Simulation summary

Cr3O5 [C2/c, No. 15] / r2SCAN+U / E_AFM − EFM at the same geometry: 14.5 meV per magnetic atom / Δ(E_AFM − EFM) per +1% volumetric strain: 0.55 meV per magnetic atom / relative volume difference between parallel and antiparallel spin alignments (parallel minus antiparallel): 0.16 % / ratio of magnetic moment magnitudes, parallel to antiparallel spin order: 1.02